| Crystal | Functional | Remark | Result |
|---|---|---|---|
| a single Bi adatom on monolayer MoTe2 | HSE06//r2SCAN+rVV10 | the same calculation in r2SCAN+rVV10 missed its lab check on barriers | hopping diffusion barrier E_hop along the lowest-barrier direction 0.027 eV |
| one Ru atom coadsorbed with 0.25 monolayer of Cl on Cu(111) | PBEsol | not checked against measurements; the search for paths was incomplete; a lower route may have been missed; a lower site may have been missed; the adatom is metastable, as it's lower once it enters or rearranges the surface; the added element's arrangement is assumed | hopping diffusion barrier E_hop along the lowest-barrier direction 0.426 eV |
| one adsorbed Sb atom on an W(100) substrate | r2SCAN+rVV10 | this method missed its lab check on barriers; the slab's magnetism may be an artefact | hopping diffusion barrier E_hop along the lowest-barrier direction 1.254 eV; Ea for hopping along the second-fastest diffusion direction 1.464 eV |
| one adsorbed Co atom on an Al(110) substrate | RPBE | the same calculation in r2SCAN+rVV10 missed its lab check on barriers; the adatom is metastable, as it's lower once it enters or rearranges the surface | hopping diffusion barrier E_hop along the lowest-barrier direction 0.692 eV; Ea for hopping along the second-fastest diffusion direction 1.449 eV; activation barrier for atomic exchange between the adatom and the surface layer 0.413 eV |
| one adsorbed Mn atom on an Rh(110) substrate | r2SCAN+rVV10 | this method missed its lab check on barriers; the slab's magnetism may be an artefact | hopping diffusion barrier E_hop along the lowest-barrier direction 0.299 eV; Ea for hopping along the second-fastest diffusion direction 1.244 eV; activation barrier for atomic exchange between the adatom and the surface layer 0.656 eV |
| a single Ta adatom on Mo(110) under 3% of biaxial compression | r2SCAN+rVV10 | not checked against measurements | hopping diffusion barrier E_hop along the lowest-barrier direction 0.507 eV |
| single Ag atom adsorbed on the Au(111) surface at a biaxial tensile strain of 3% | r2SCAN+rVV10 | not checked against measurements | hopping diffusion barrier E_hop along the lowest-barrier direction 0.099 eV |
| single F atom adsorbed on clean ZrN(100) | r2SCAN+rVV10 | this method missed its lab check on barriers; the program warned about an electronic state | hopping diffusion barrier E_hop along the lowest-barrier direction 0.564 eV |